DFT results

| Crystal | Symmetry | Functional | G$_{Hill}$ [GPa] | Hill-averaged Young's modulus [GPa] | Voigt-Reuss-Hill Poisson ratio ν$_{VRH}$ | Polycrystalline P-wave velocity [km/s] | Polycrystalline transverse sound velocity [km/s] | Elastic-constant Debye temperature T$_D$ [K] |
|---|---|---|---|---|---|---|---|---|
| monoclinic ordered CaAuGa$_{1.5}$Al$_{0.5}$ | Cm, no. 8 | SevenNet-0 (machine-learned potential) | 15.09 | 41.95 | 0.390 | 3.402 | 1.444 | 178.0 |